Simulation summary

Compound, Symmetry, System, Method, Result
Ta-Pt compound TaPt, P4/nmm, "neutral V(Ta), supercell of 32 atoms", HSE, density of states within about 0.4 eV of the Fermi level 0.414 states/eV per atom
Pt-Au-Ag compound Pt3Au12Ag, P4/mmm, "Ga(Au) (site 4 of 5), substituted fraction x = 1/24", SG4, density of states within about 0.4 eV of the Fermi level 0.317 states/eV per atom
Ti2N2S, Cmc21, -, r²SCAN, mean electronic relative permittivity 7.180; long-wavelength refractive index (mean over directions) 2.680
lanthanum yttrium scandium telluride (La2Y3ScTe6), P-1, "neutral Sc(Y) (site 2 of 2), vs. pure elements, 36 atoms/cell", GGA-PBEsol, defect formation energy 0.5 eV
Ga6P5As, P31m, "Sn(P) (site 2 of 2), substituted fraction x = 1/15", N12, substitution energy 2.4 eV
Ca-Y-Rh-Sn compound CaYRh4Sn2, P-6m2, "(11-20) surface, 6.7-Å-thick slab", r2SCAN+SOC, work function 3.8 eV
SbSeCl, P21/m, "isolated sheet, 1-layer", PBEsol+D3(BJ), mean electron mass 0.27 electron masses
Zr-Ti-In compound ZrTi2In5, I4/mmm, "(100) surface, 4.3-Å-thick slab", HSEsol, computed band gap 0.0 eV
Hf2TaNbGe2, Immm, -, GGA-PBEsol, bulk modulus 163 GPa
Nb4InTe4Se4, F-43m, -, HSE, density of states within about 0.4 eV of the Fermi level 0.600 states/eV per atom
ordered Zr0.25Ti0.75Au, P4mm, "neutral O(i), supercell of 32 atoms", r²SCAN, largest shift of a host atom 0.159 Å
A15 W3Si, -, "Ge(Si), Ge doping level: 12.5%", v2-sregTM, density of states within about 0.4 eV of the Fermi level 0.435 states/eV per atom